1. trigonal CaInGeH (P3m1, no. 156): PBEsol mean electron mass 0.25 m_e
2. rhombohedral ThOHBr (R-3m, no. 166), in the unit cell of ThOHCl: rVV10 theoretical band gap 2.9 eV
3. BiSeO (I4/mmm): DD-PBE0 theoretical band gap 0.8 eV
4. cubic AgCu (Pm-3m, no. 221): r2SCAN energy of formation 0.1 eV/atom
5. orthorhombic LaAuZn₂Ge (Imm2, no. 44): PBEsol+SOC density of states within about 0.2 eV of the Fermi level 0.355 states/eV per atom
6. La2Co4Sb3As (Amm2): PBEsol lowest optical phonon at the zone centre (negative if imaginary) 65.24 cm⁻¹
7. D019 titanium trialuminide: PET-OMat-S (machine-learned potential) highest zone-centre vibration of the computed cell 347.7 cm⁻¹
8. orthorhombic CsCuS (Cmcm, no. 63), uniaxial strain ∥ [010]: +1.2%: r2SCAN theoretical band gap 1.8 eV